First-principles data

Task: estimate the RPBE on rescaled r2SCAN geometries result for Cl trapped at a vacancy of Au in AuAl2 (space group Fm-3m) (Cl next to 8 Al) (remark: not checked against measurements).
Answer: interstitial Cl–vacancy binding energy without zero-point correction (positive = attractive) 2.33 eV